Computed values

PBEsol run on Cd4SnS5 (space group I4/mmm, no. 139), pressure: 1 GPa finished: average DOS within approximately ±0.2 eV of the Fermi level = 0.131 states/eV per atom
rVV10 run on RhO2F6 (space group P-1), at 4 GPa (remark: without LO-TO splitting) finished: highest-frequency Γ mode without LO–TO splitting = 1592 cm-1
PBEsol run on GaAlP2 (space group P-4m2, no. 115), pressure: 4.5 GPa finished: lowest Γ-point phonon frequency excluding acoustic modes (imaginary reported as negative) = 105.7 cm-1, directionally averaged lattice thermal conductivity κ_L at 300 K = 50.55 W/(m·K), 300 K lattice thermal conductivity (LTC) transverse to the c axis = 52.95 W/(m·K), lattice thermal conductivity parallel to c (300 K) = 45.75 W/(m·K), orientation-averaged phonon thermal conductivity at 300 K for isotopically pure material = 51.66 W/(m·K)
MACE-MPA-0 (machine-learned potential) run on NbMo2Pt (space group P42/mmc, no. 131) (remark: without LO-TO splitting) finished: highest-frequency Γ mode without LO–TO splitting = 181 cm-1